Computed values

r²SCAN on HSE06 geometries gives Mg on C's site next to O on C's site in C [Fd-3m] (charge +2, spin 1, about C3v symmetry) a net spin on all the C atoms of 1.88 electrons, a net spin on all the Mg atoms of 0.12 electrons and a net spin on all the O atoms of 0.00 electrons.

DD-PBE0 on HSE06 geometries predicts that N on C's site next to Ti on Si's site in 4H-SiC [P63mc] (4H polytype, charge 0, spin 1/2, on the hexagonal site of C and the quasi-cubic site of Si, about Cs symmetry) has a net spin on all the C atoms of 0.05 electrons, a net spin on all the N atoms of 0.03 electrons, a net spin on all the Si atoms of 0.10 electrons and a net spin on all the Ti atoms of 0.81 electrons.